First-principles data

Q: What does DFT-r2SCAN give for an O atom (bonded to 3 Ga; 2.31 Å from the defect) at an O vacancy holding one H (charge +1; as H on metal; the missing O was bonded to 3 Ga; nearest metals Ga at 1.9 Å, Ga at 2.2 Å, Ga at 2.6 Å, Ga at 2.7 Å and Ga at 2.9 Å) in amorphous Ga2O3 (remark: such values missed their lab check; a learned potential made the glass)?
A: The C_Q(¹⁷O) is 5.14 MHz and the asymmetry ηQ of the quadrupole coupling tensor is 0.46.

Task: estimate the DFT-r2SCAN result for heavily doped InSb (F-43m) with 6.25% substitution of In by Cd ([Cd] = 9.0×10²⁰ cm⁻³) (periodic array of neutral dopants, at the undoped r2SCAN+rVV10 lattice, site symmetry -43m) (remark: not checked against measurements).
Answer: mean NN distance dNN of Cd 2.792 angstrom, off-centre displacement of cadmium 0.00 angstrom and average first-nearest-neighbor (1NN) distance at the host site prior to substitution 2.824 angstrom

Task: estimate the HISS result for H interstitial in amorphous In-Ga-Zn-O (In:Ga:Zn = 1:1:4) (156-atom sample no. 4) (remark: a learned potential made the glass; the activation energy is too high, to judge by measurements).
Answer: long-range migration barrier from the lowest-energy site, charge state +1 1.22 eV

Q: What does optB88-vdW//rev-vdW-DF2 give for the reaction 3 MoO2Br2(g) + 8 NH3(g) → MoN(s) + 2 MoOBr3(g) + 8 H2(g) + 7/2 N2(g) + 4 H2O(g) (remark: this method missed its lab check, putting depositions too far uphill)?
A: The reaction energy (electronic) is 5.90 eV, the free energy change of the reaction at 200 °C, 1 bar of each gas is 0.36 eV, the free energy change of the reaction at 300 °C, 1 bar of each gas is -0.44 eV and the free energy change of the reaction at 400 °C, 1 bar of each gas is -1.26 eV.

Task: estimate the B3LYP-D4/C-PCM result for the second transition state in the aqueous cleavage of the Si-Si bond of SiF3-SiH2CH3 (a cluster model of carbon-doped silicon) by HF2⁻ (3 further explicit waters, etchant at 1 mol/L, associative path; at this point: Si-F forms and H transfer).
Answer: Si–Si distance to the leaving group 2.352 angstrom, magnitude of the unstable-mode frequency 191 1/cm, length of the partially formed Si-F bond 2.300 angstrom and ∠(incoming group···central atom–leaving group) 79 °

Task: estimate the r2SCAN + T-matrix result for the point defect Zr(C) in 4H-carborundum (space group P6_3mc) (4H polytype, quasi-cubic (k) C site, charge +1, 1 unpaired electron, Zr relaxed off the site) (remark: not checked against measurements; the defect's scattering is probably a little low; a charged defect's resonance can depend on the cell's size; leaves out scattering by the defect's spin or reorientation).
Answer: lowest resonant phonon-scattering frequency, sharp or broad, from the scattering phase shifts 4.5 THz

Task: estimate the r2SCAN ΔSCF on r2SCAN+rVV10 geometries result for a Cl atom (bonded to Al, and to Al of the surface) of intact adsorbed AlMe2Cl on AlN(0001), with three F for every four top Al atoms (coverage 1.00 per nm²) (remark: its lab check passed, but had no case like this; the slab has an unscreened polarization field; the slab's own field lowers the top's lines by roughly 0.55 eV against the substrate's; at best metastable, as a reacted form is lower; a bond of the surface opens).
Answer: BE(Cl 2p3/2) relative to E_vac of the surface prior to adsorption (single-line experimental calibration) 206.22 eV

Q: What does rev-vdW-DF2//r2SCAN+rVV10 give for the reaction La(SCH3)2* + F* + CH3SH(g) → La(SCH3)3* + HF(g) at a top La atom (originally bonded to 9 F) on LaF3(0001) facet (1.33 nm² cell) (remark: not checked against measurements)?
A: The ligand uptake energy (negative = exothermic) is 0.79 eV.

Task: estimate the PBEsol ΔSCF on r2SCAN geometries result for Sc(Ga)-Ca(Ga) in wurtzite gallium mononitride (space group P6_3mc) (charge -1, atom: Ca with 4 N at 2.22 to 2.24 Å, part of the defect) (remark: such values missed their lab check, which had only other elements).
Answer: Ca 2p core-level binding energy shift relative to substitutional Ca on the Ga site in charge state -1 0.04 eV

Task: estimate the r2SCAN+rVV10 result for the etch step *TaOCl + *Cl → TaOCl2(g) (the Ta is an adatom, and takes Cl from the terrace) on Ta(110) with 3.3 Cl per nm² on its terrace (1.23 nm² cell) (remark: not checked against measurements; a higher saddle may lie on the way).
Answer: forward activation energy 0.88 eV and reverse reaction barrier with the products still adsorbed 0.21 eV

Task: estimate the DFT-r2SCAN result for Be (space group P63/mmc) (in shear on (10-10) along [-12-10], other stresses relaxed).
Answer: lowest phonon frequency on a small supercell's q-grid at shear strain γ = 14% (zone-center acoustic modes omitted, negative for an unstable mode) 7.07 THz

Q: What does DFT-r2SCAN give for a Ga atom (bonded to 4 O; 3.34 Å from the defect) at an O vacancy with one H 2.2 Å away (charge -1; as H on metal; the missing O was bonded to 2 Ga and 1 Zn; the metals nearest to the vacant site are Ga at 1.2 Å, Zn at 1.9 Å, Ga at 2.4 Å, Ga at 2.7 Å and Zn at 3.1 Å) in amorphous oxide of Ga and Zn in the atomic ratio 2:1 (remark: such values missed their lab check; a learned potential made the glass; metals trap two of the electrons)?
A: The nuclear quadrupole coupling constant C_Q of ⁷¹Ga is 22.5 MHz and the asymmetry ηQ of the quadrupole coupling tensor is 0.40.

Q: What does HSE06 ΔSCF on r2SCAN geometries give for a Zn atom (neighbours O at 1.92, 1.93, 1.99 and 2.10 Å; nearest metal Zn at 2.98 Å) in amorphous oxide of In and Zn in the atomic ratio 1:1 (defect-free, quenched sample 5) (remark: not checked against measurements; a learned potential made the glass)?
A: The Zn 2p binding energy relative to the average for zinc in the defect-free film is -0.23 eV.

Task: estimate the RPBE//rev-vdW-DF2 result for Al(CH3)* dissociation into Al* and CH3* on Pt(111) (remark: this method puts whole depositions too far uphill).
Answer: ΔEr (each adsorbed species calculated separately) 0.92 eV

Q: What does ωB97M-V//r2SCAN+rVV10 give for the etch step (*N)2Si(OH)2 + H3PO4(g) → (*N)Si(OH)2(OPO(OH)2)···*NH (H3PO4 adding across the Si-N back bond; once the site has reacted with 1 H2O; the site also has a dative bond to *NH2) on Si3N4(0001) (β phase) covered by NH2 at 6.0 per nm² and NH at 6.0 per nm² (1.50 nm² cell) (remark: not checked against measurements; other bonds change too)?
A: The ΔE (separated reactants → product, best site) is -2.09 eV.

Q: What does DFT-HSE06 give for the point defect Re(W) in 2H-tungsten(IV) selenide (net spin 1 μB at charge 0 and 0 μB at charge -1) (remark: such values missed their lab check)?
A: The free-to-bound emission linewidth at 0 K (hole capture in charge state -1) is 0.13 eV.

Q: What does DFT-r2SCAN give for P(Si)-C(N) in sinoite (disilicon dinitride oxide) (charge +1, C1 symmetry, atom: the defect's P, with 1 O, 2 N and 1 C as neighbours)?
A: The largest wavenumber from the one-atom partial Hessian (rest of the lattice frozen) is 675 1/cm, the ν̃_E (intermediate-stiffness axis, all other atoms fixed) is 639 1/cm and the lowest vibrational wavenumber from the single-atom partial Hessian (all other atoms frozen) is 630 1/cm.

Task: estimate the rev-vdW-DF2//r2SCAN+rVV10 result for the reaction Mg-O-H* + Sn(NMe2)4 → Mg-O-Sn(NMe2)3* + HNMe2 (next cycle's ligand exchange; following O-H* + MgCp2 → O-Mg(C5H5)* + CpH and then O-Mg(C5H5)* + H2O → O-Mg(OH)* + CpH; the grafted Mg is bonded to two O and one OH of the surface) on OH-terminated α-cristobalite SiO2(101) with 4.9 OH nm⁻² as single silanols (1.63 nm² cell) (remark: not checked against measurements; includes a rearrangement of the surface; the reference surface relaxed to a lower form; the starting fragment isn't quite the equation's).
Answer: reactant Ead (negative for exothermic adsorption) -1.88 eV

Task: estimate the DFT-HSE06 result for the point defect Ni(Al) in Al3GaP4 (space group P-43m) (an ordered alloy) (remark: this method missed its lab check on levels).
Answer: zero-phonon line for electron capture in charge state 0 1.71 eV, Franck-Condon shift dFC for capture of an electron by a center of charge 0 0.21 eV, average phonon energy for electron capture in charge state 0 39 meV, lower-bound estimate of the Huang–Rhys parameter S for electron trapping in charge state 0 5.4, classical electron capture barrier for charge state 0 2.63 eV and peak emission energy Eem for electron capture at charge 0 (if radiative) 1.49 eV

Q: What does r2SCAN+rVV10 give for a 2-atom Fe cluster on bare TiC(100) (lowest flat-lying form)?
A: The smallest Fe-Fe separation within the cluster is 2.37 angstrom, the minimum distance to surface C atoms is 1.85 angstrom, the net atomic charge summed over the cluster, Bader method is 0.47 e, the μ_spin(cluster), Hirshfeld is 6.8 μ_B and the cluster adhesion energy referenced to the unrelaxed gas-phase cluster in its supported shape (positive means bound) is 5.00 eV.

Task: estimate the r2SCAN+rVV10//rev-vdW-DF2 result for N2H4 adsorbed on Mo(110) precovered with 2.3 (EtCp) per nm² (1.75 nm² cell) (remark: the same calculation in rev-vdW-DF2 missed its lab check on clean surfaces; the clean surface's cell may differ in width).
Answer: coverage-induced change in adsorption energy from the clean surface (positive if weaker) 0.75 eV

Q: What does r2SCAN-D4//ωB97X-D3(BJ) give for the reactant complex of the gas-phase protolysis SiCl(CH3)2(OH) + H2O → SiCl(CH3)(OH)2 + CH4 (singlet) (remark: not checked against measurements)?
A: The enthalpy relative to the separated reactants at 298 K is -28.9 kJ mol⁻¹.

Task: estimate the ωB97M-V/SMD//B3LYP-D4 result for the second transition state for Ga–As bond cleavage in Ga(OH)2(H2O)-AsH2 (GaAs cluster model) by HF in aqueous solution (no further explicit waters, etchant at 1 mol/L, a path on which the metal first binds the new group; at this point: 2 H transfers).
Answer: Ga–As(leaving group) Wiberg bond index 0.80, intrinsic atomic orbital partial charge on the central gallium atom 1.18 e and charge of the departing As atom in the intrinsic atomic orbital basis 0.08 e

Q: What does DD-PBE0 on HSE06 geometries give for In on Ge's site next to a vacancy of Ge in diamond-cubic Ge (space group Fd-3m) (at the measured lattice, charge -2, spin 1/2, about C2h symmetry, nucleus: Ge with 4 Ge at 2.44 to 2.45 Å, 4.13 Å from the atom with the most spin, mean of 4 alike, the lower in isotropic coupling's size of 2 such) (remark: probably depends on the cell's size; sensitive to the k-mesh)?
A: The Voronoi atomic spin population ρ is 0.019 electrons.

Q: What does r2SCAN-D4/SMD//B3LYP-D4 give for Ge cluster model Ge(GeH3)2(OH)-GeH3 undergoing Ge-Ge oxidation by ClO⁻ in water (3 further explicit waters, etchant at 1 mol/L, one-step oxidation) (remark: this method missed its lab check; only the oxidant's O transfer was searched, and its Cl transfer may be much faster; ωB97M-V's barriers for Ge and SiGe are far above those from measured etch rates)?
A: The Gibbs free energy of activation ΔG‡ at 25 °C for the greatest climb from the reactants or any previously reached minimum is 60.6 kJ mol⁻¹ and the log₁₀(k_TST/s⁻¹) per bond (25 °C, [etchant] = 1 M) is 2.2.

Q: What does HISS give for interstitial H close to the a-Al2O3/(-201)-oriented β-Ga2O3 interface (0.2 Å into the β-Ga2O3 from interface 1, bonded to 1 O at charge +1, bonded to 3 Al at charge -1) (remark: one site in one model; its depth differs with its charge; the same calculation in HSE06 missed its lab check)?
A: The disproportionation energy U_eff for 2 D^q → D^(q+1) + D^(q−1), q = 0 is -3.62 eV.

Q: What does rev-vdW-DF2 give for CH2N adsorbed on Ti5Si3(0001) exposing both Si and Ti atoms (remark: this method missed its lab check; the program warned about an electronic state)?
A: The ΔE_form with CH4, NH3 and H2 gases as the energy reference is -0.66 eV.

Q: What does DFT-r2SCAN give for interstitial O next to interstitial O in HfZrO4 (space group Pc) (polar orthorhombic phase, Hf and Zr in alternate (001) planes, charge +2, at a 3-fold site of O, C1 symmetry, local vibrational mode: the 2nd highest of 3, mainly a stretch of O-O) (remark: its lab check passed, but had no case like this; the structure may be metastable in r2SCAN)?
A: The harmonic frequency is 905 1/cm, the harmonic vibrational frequency (96-site supercell, single k-point) is 910 1/cm, the harmonic wavenumber with ¹⁸O in place of ¹⁶O at one nearby O and at the O with the shortest nearest-neighbour distance among the defect's 3 is 879 1/cm and the localized-mode frequency in the harmonic approximation with an O at 1.46 Å from the defect's O labeled as ¹⁸O rather than ¹⁶O is 881 1/cm.

Task: estimate the RPBE//rev-vdW-DF2 result for N2O* → N2* + O*, Ru(0001), 3.1 Me-amd nm⁻² precoverage (1.59 nm² cell, Me-amd: N,N'-dimethylacetamidinate) (remark: the saddle has no imaginary mode on a rigid slab; the saddle is mainly another motion than the bond's breaking; the reactant is unbound in this method, so this means little).
Answer: Ea from the adsorbed reactant 0.00 eV

Q: What does rev-vdW-DF2//r2SCAN+rVV10 give for the removal of one surface atom as SiCl2(g) on initially bare Si0.5Ge0.5(100), with buckled dimers (p(2×2)), after adsorbing 8.2 Cl per nm² (1.23 nm² cell) (remark: not checked against measurements; a rebuilt layer, which a real surface needn't reach; an upper bound; one random arrangement of the alloy)?
A: The E_rem, lowest value among the sites found, any ligands sourced from the surface is 2.53 eV.

Task: estimate the ωB97M-V/SMD//B3LYP-D4 with no outer waters result for the aqueous equilibrium [Ti(H2O)6]³⁺ + NH2OH ⇌ [Ti(NH2OH)(H2O)5]³⁺ + H2O (ligand, in any protonation state: hydroxylamine) (remark: this method missed its lab check; the method's mean absolute error on like measurements is 9.3 log units).
Answer: log K for binding at 25 °C 6.0 and ΔrG⦵(25 °C) -34.4 kJ mol⁻¹

Q: What does r2SCAN+rVV10 give for polar orthorhombic (Pca21) ZrO2 with Zn on 3.12% of the cation sites and compensating vacancies on 1.56% of the O sites ((111) film at -2% biaxial strain, one quasi-random Zr31ZnO63 cell, uniform polarization reversal through the tetragonal structure)?
A: The mean distance moved by the anions relative to the cations is 0.556 angstrom and the effective charge of an anion over its travel is -1.98 e.